Task: estimate the r2SCAN+SOC result for a neutral Ca-on-Al antisite defect (site 1 of 5) in Ca2AgAl7 (P4mm, no. 99) (40-atom cell, chemical potentials of the pure elements).
Answer: energy of formation 2.12 eV

Q: What does r2SCAN+SOC give for a neutral C-site vacancy (next to 6 Nb) in Ti2WNb2C5 (R3m, no. 160) (40-atom cell, chemical potentials of the pure elements) (remark: doubtful: it includes the strain energy of another functional's geometry)?
A: The energy of formation is 0.38 eV.

Q: What does DFT (PBEsol) give for a neutral O-site vacancy in ceria (CeO2) (supercell size: 48 atoms, chemical potential limit: O-rich)?
A: The energy of formation is 3.61 eV.

Task: estimate the HSE06 hybrid DFT result for a neutral Mn-site vacancy (site 2 of 2) in CrMn3S6 (R-3, no. 148) (30-atom cell, chemical potentials of the pure elements) (remark: doubtful: it includes the strain energy of another functional's geometry).
Answer: energy of formation 2.09 eV

Q: What does PET-OMat-S (machine-learned potential) give for a neutral Zn vacancy (site 6 of 7) in MgZn7S7Te (P1) (32-atom cell, from the pure elements)?
A: The energy of formation is 3.52 eV.

Task: estimate the PET-OMat-S (machine-learned potential) result for a neutral Ga vacancy in SrCo2Ga2 (I4/mmm) (25-atom cell, from the pure elements).
Answer: energy of formation 2.08 eV

Task: estimate the LAK result for a neutral Ga self-interstitial in Ga3AlPAs3 (Pc, no. 7) (32-atom cell, chemical potentials of the pure elements) (remark: doubtful: it includes the strain energy of another functional's geometry).
Answer: energy of formation 3.38 eV

Q: What does DFT (PBEsol) give for a neutral Ge-on-Ca antisite defect in Ca2RuNiGe2 (P-4m2, no. 115) (24-atom cell, chemical potentials of the pure elements)?
A: The energy of formation is 1.34 eV.

Task: estimate the r2SCAN meta-GGA result for a neutral Y-site vacancy (site 4 of 4) in Y8C4Bi (C2/m, no. 12) (26-atom cell, chemical potentials of the pure elements).
Answer: energy of formation 2.92 eV

Task: estimate the r2SCAN+D3(BJ) result for a neutral Ca-site vacancy in Ca2LaN2 (R-3m, no. 166) (35-atom cell, chemical potentials of the pure elements).
Answer: energy of formation 2.95 eV

Task: estimate the DFT (PBEsol) result for a neutral Si-on-Mg antisite defect in Mg2IrSi2 (P4/mbm, no. 127) (40-atom cell, chemical potentials of the pure elements).
Answer: energy of formation 0.95 eV

Q: What does DFT (PBEsol) give for a neutral Si-site vacancy in ordered Fe3Ge0.5Si0.5 (P4/mmm, no. 123) (32-atom cell, chemical potentials of the pure elements)?
A: The energy of formation is 3.30 eV.

Task: estimate the DFT (PBEsol) result for a neutral W-site vacancy in NbWO4 (I4_1md, no. 109) (36-atom cell, chemical potentials of the pure elements).
Answer: energy of formation 1.04 eV

Task: estimate the mBEEF result for a neutral In vacancy (site 3 of 6) in In6AlP6Sb (R3m) (42-atom cell, from the pure elements) (remark: doubtful: it includes the strain energy of another functional's geometry).
Answer: energy of formation 1.34 eV

Task: estimate the HSE06 hybrid DFT result for a neutral O interstitial defect in ScPdIn5 (P4/mmm, no. 123) (28-atom cell, chemical potentials of the pure elements) (remark: doubtful: it includes the strain energy of another functional's geometry).
Answer: energy of formation -1.99 eV

Q: What does r2SCAN+rVV10 give for a neutral Fe-on-Cu antisite defect in quadruple perovskite SrFe4Cu3O12 (40-atom cell, chemical potentials of the pure elements) (remark: doubtful)?
A: The energy of formation is -1.67 eV.